With PET-OMAD-S (machine-learned potential), we obtain for BeZnS2 (P3m1) an average volume per atom of 16.7 Å³ per atom.